Computed values

- gas-phase reaction SiMe3(OMe) + NH3 → SiMe3(NH2) + MeOH: r2SCAN-D4//PBE0-D3(BJ) (remark: not checked against measurements) ΔrH(298 K) 52.0 kJ mol⁻¹
- N in place of one Cu atom 2.1 Å below the Cu(111) surface, N relaxes off the site: RPBE on rescaled rev-vdW-DF2 geometries (remark: the same calculation in rev-vdW-DF2 missed its lab check on pure metals) substitution energy of N for Cu (N referenced to gas-phase NH<sub>3</sub> minus 3/2 H<sub>2</sub>, Cu to solid Cu) 3.51 eV, energy change on moving the impurity to this site from an equivalent site 4.1 Å below the surface -0.25 eV